Calculated properties

Calculations on the reaction Ru(C6H6)(tmm)* → Ru(CH2C(CH)CH2)(C6H6)* + H* on Ru(0001) precovered with 7.5 CO per nm² (1.59 nm² cell, tmm: trimethylenemethane) with rev-vdW-DF2 (remark: this method missed its lab check on clean surfaces' barriers; any barrier to entering the layer is left out) yield an E_TS − E(gas-phase reactant) of -1.49 eV.
Calculations on the gas-phase formation of Ta(OH)₃Br₂ and HBr from Ta(OH)₂Br₃ and H₂O by protonolysis with PBE0-D3(BJ)//ωB97X-D3(BJ) (remark: the same calculation in ωB97M-V missed its lab check on activation energies; a lower saddle may exist) yield a TS enthalpy at 298 K relative to separated reactants (singlet pathway, step 2 of 2) of -16.3 kJ/mol.
With HISS, we obtain for the AsGaIn≡As• defect near the interface of Al₂O₃ on As-ended In₀.₅Ga₀.₅As(001) (1.4 Å into the In0.5Ga0.5As from interface 2, the lower As-terminated (001) face of In0.5Ga0.5As against Al2O3, total charge 0, reaction: among the atoms of As• + H2S, a step that forms As-S) (remark: one path at one site in one model; a more direct path may be much lower; a doubtful saddle; no saddle lies above both ends; not checked against measurements) a relative energy of the transition state (zero: separated neutral dangling bond and H₂S gas molecule) of -0.06 eV.
Calculations on the recoil ejection of S from the surface of S-for-O substituted monoclinic HfO₂(-111) at 3.1 atoms/nm², from an initially bare slab (single trajectory, topmost S bonded to 2 Hf atoms of the slab and given 7.964 eV of kinetic energy along the outward normal, 1.31 nm² supercell, T = 0 K) with r2SCAN molecular dynamics yield a ΔE_pot at 7.99 fs of 1.28 eV, a ΔE_pot at 17.16 fs of 3.33 eV, a ΔE_pot at 26.46 fs of 4.82 eV, a ΔE_pot at 40.28 fs of 5.79 eV, a ΔE_pot at 56.77 fs of 6.16 eV and a ΔE_pot at 74.75 fs of 6.50 eV.
With HSE06 hybrid DFT, we obtain for Be substituting for Ga next to Be substituting for Ga in monoclinic gallia (charge -1, spin 1/2, on the Ga site with 4 O at a mean 1.84 Å and the Ga site with 4 O at a mean 1.84 Å, about Cs symmetry, nucleus: O with 2 Be at 1.81 Å and 1 Ga at 2.12 Å, with the most spin) a principal component of A(¹⁷O) with the smallest absolute value of 70.9 MHz, an oxygen-17 hyperfine interaction tensor eigenvalue with the middle absolute value of 73.4 MHz, a principal component of A(¹⁷O) with the largest absolute value of -327 MHz and a core correction A_1c to the ¹⁷O Fermi-contact hyperfine coupling of 114 MHz.
Calculations on an O atom (bonded to 2 Ga and 1 Zn; 3.63 Å from the defect) at an O vacancy holding one H (charge -1; as H on metal; the missing O was bonded to 2 Ga and 1 Zn; nearest metals Ga at 1.8 Å, Ga at 1.9 Å, Ga at 3.1 Å, Ga at 3.1 Å and Zn at 3.3 Å) in amorphous ternary oxide containing gallium and zinc in a mole ratio of 2 to 1 with r2SCAN meta-GGA (remark: such values missed their lab check; a learned potential made the glass; metals trap two of the electrons) yield an oxygen-17 quadrupolar coupling C_Q of 5.08 MHz and an electric field gradient asymmetry parameter of 0.38.
With G0W0@ωB97X-D3(BJ)//ωB97X-D3(BJ), we obtain for gaseous GaH3(py) (name: trihydrido(pyridine)gallium) (remark: not checked against measurements) a binding energy of occupied level 14 counted down from the HOMO, degenerate levels counted once of 24.5 eV, a binding energy of occupied level 15 counted down from the HOMO, degenerate levels counted once of 25.2 eV, a binding energy of occupied level 16 counted down from the HOMO, degenerate levels counted once of 26.2 eV and a binding energy of occupied level 17 counted down from the HOMO, degenerate levels counted once of 30.2 eV.
With HSE06 hybrid DFT, we obtain for the F dopant at the O site of amorphous In-Zn-O with cation ratio In:Zn = 1:1 (on O site, pre-defect bond distances to Zn/In/In = 1.96/2.02/2.14 Å) (remark: a learned potential made the glass; not checked against measurements; one site in one model) a Fermi level, counted upwards from the conduction band minimum, at which the ion takes two electrons and parts into a neutral O vacancy and a distant ion (charge +1) of 0.79 eV.
Calculations on As on Al's site in wurtzite AlN in P63mc (charge -1, 1 unpaired electron, no free-carrier scattering, 1e20 defects/cm³, averaged over directions) with HSE06 (partly with r2SCAN force constants) + T-matrix and Boltzmann transport (remark: the same calculation in r2SCAN missed its lab check on dopants that give free carriers; the defect's scattering is probably a little low; leaves out scattering by the defect's spin or reorientation; from a small supercell, whose images affect the defect strongly) yield a lattice thermal conductivity κ_L at 300 K including only the force-constant perturbation of the defect of 128 W m-1 K-1.
Calculations on an N atom (bonded to 2 C and Hf; N-C 1.45 Å, N-Hf 2.00 Å) of intact adsorbed HfCp(NMe2)3 on F–Si(100)(2×1) with one Si–F bond per dimer atom (coverage = 0.85/nm2) with r2SCAN on r2SCAN+rVV10 geometries (remark: partly dissociated, with a bond stretched by over 18%; at best metastable, as a reacted form is lower) yield a ground-state QTAIM charge of N of -1.24 e, a net Bader charge of the core-ionized nitrogen atom, core-hole charge included of -1.18 e and a screening electrons gained by the adsorbate with the core hole (Bader count, which overstates charge transfer) of 0.11.
Calculations on an O atom (bonded to 3 In and 1 Zn; 2.90 Å from the defect) at interstitial H (charge -1; as a hydroxyl; nearest metals Zn at 2.3 Å, Zn at 2.6 Å, In at 2.7 Å, In at 2.9 Å and In at 2.9 Å) in amorphous mixed oxide of indium, gallium and zinc in the atomic proportions 5:1:6 with r2SCAN meta-GGA (remark: not checked against measurements; a learned potential made the glass; it may ionize in a larger cell; metals trap two of the electrons, and in HSE06 such forms are almost never as stable as charge +1; includes a lasting rearrangement of the glass; without the cell's charged background, about 0.2 eV higher per unit of positive charge; with the core hole its sign may differ) yield an initial-state O 1s core-level binding energy shift relative to the O average in the defect-free film of 0.16 eV and an initial-state chemical shift of the O 1s XPS binding energy from the same atom's defect-free value of -0.08 eV.
Calculations on Bi on Ge's site next to In on Ge's site in diamond-cubic Ge in Fd-3m (at the measured lattice, charge 0, atom: In with 3 Ge at 2.53 to 2.54 Å and 1 Bi at 2.81 Å, part of the defect) with r2SCAN meta-GGA yield an In Bader charge q (ground state) of 0.37 e.
Calculations on Mg substituting for Ga next to F substituting for N in hexagonal gallium(III) nitride (charge 0, spin 1/2, about C1 symmetry, nucleus: N with 4 Ga at 1.94 to 1.95 Å, 1.95 Å from the atom with the most spin) with r2SCAN on HSE06 geometries (remark: this charge is never the stable one) yield a ¹⁴N quadrupole coupling constant e²qQ/h of -0.21 MHz and a spin-up minus spin-down electron count in the atom's Voronoi cell of 0.066 electrons.
Calculations on an O atom (bonded to 2 In, 1 Ga and 1 Zn; 2.73 Å from the defect) at interstitial H (charge +1; as a hydroxyl; nearest metals In at 2.5 Å, Zn at 2.5 Å, Zn at 2.8 Å, In at 2.9 Å and In at 3.0 Å) in amorphous In-Ga-Zn oxide (In:Ga:Zn = 3:2:1) with r2SCAN meta-GGA (remark: not checked against measurements; a learned potential made the glass; without the cell's charged background, about 0.2 eV higher per unit of positive charge; with the core hole its sign may differ) yield an initial-state O 1s core-level binding energy shift relative to the O average in the defect-free film of 0.09 eV and an initial-state chemical shift of the O 1s XPS binding energy from the same atom's defect-free value of 0.06 eV.
With HSE06-D3(BJ)//r2SCAN+rVV10, we obtain for the reaction O-SiH3* + HCOOH → O-SiH2(O2CH)* + H2 (co-reactant's ligand exchange; following O-H* + SiH3(NiPr2) → O-SiH3* + HNiPr2; the grafted Si is bonded to one O of the surface) on α-cristobalite SiO2(101) with 4.9 single silanols per nm² (1.63 nm² cell) a calculated initial band gap E_g of the thin slab with its surface states of 7.51 eV, an E_HOMO − E_vac of the slab before the reaction step of -8.85 eV, an E_LUMO − E_vac of the slab before reaction of -1.34 eV, a calculated thin-slab band gap with surface states for the activated complex of 5.96 eV, a calculated thin-slab band gap including surface states after the reaction and removal of any gaseous product of 7.10 eV and an E_HOMO − E_vac of the slab after the reaction step with any gaseous product removed of -8.38 eV.
With r2SCAN+rVV10, we obtain for a polar Pca2_1 Hf₀.₅Zr₀.₅O₂(001) slab between the Hf faces of two HfN(111) electrodes shorted together (8 cation planes thick, ordered alloy, rock-salt HfN strained to fit the film, abrupt single-domain model, polarization counted from cubic fluorite, polarized from bottom to top, with one O moved from the film's outermost layer into the electrode at the bottom interface, one per 79 Å², neutral cell) (remark: not checked against measurements; the electrode is strained by up to 5.3%; the film became distorted at an interface) a net electrons gained by the bottom electrode's host atoms from the defect (QTAIM) of -0.17, a defect-induced Bader electron gain of the top electrode's own atoms of -0.22, a q_Bader of the moved O of -1.20 e and an insertion depth of the moved O relative to the first metal plane of the electrode of 1.96 Å.